{"compound": "O vacancy with 2 N in place of 2 O beside it near the interface of amorphous Al2O3 on monolayer MoS2", "system": "1.5 Å into the amorphous Al2O3 from interface 1", "method": "TASK", "remark": "one site in one model; a metastable level in HSE06; includes a wider rearrangement of the stack; the same calculation in HSE06 missed its lab check", "trap level Et(+2/+1) measured from EV of the MoS₂ monolayer [eV]": 0.24}